First-principles data

AlTa2C (No. 166) was studied in hybrid DFT (HSE06), where its volume per atom equals 14.5 Å³/atom.

ordered Ba0.5Sr0.5AgP0.5As0.5 (No. 44) was studied in DFT-PBEsol, where its volume per atom equals 24.6 Å³/atom.

La2AgSn (Fm-3m) was studied in r2SCAN-L, where its volume per atom equals 29.6 Å³/atom.

Within MACE-MPA-0 (machine-learned potential), ordered Cs2.5Rb0.5AuBr2 (No. 5) is found to have a volume per atom of 47.8 Å³/atom.